Simulation summary

γ-GaSe, +2.4% biaxial strain in the (0001) plane, other dimensions held / r2SCAN+D3(BJ) / mh* (harmonic average over directions): 0.291 m_e / strain-induced change in total energy: 10.46 meV per atom / mean biaxial stress (tension positive): 2.826 GPa; vs experiment: GaSe (phase not stated): hole mass 0.5 m_e (density-of-states, approximate value, p-type, Hall constant)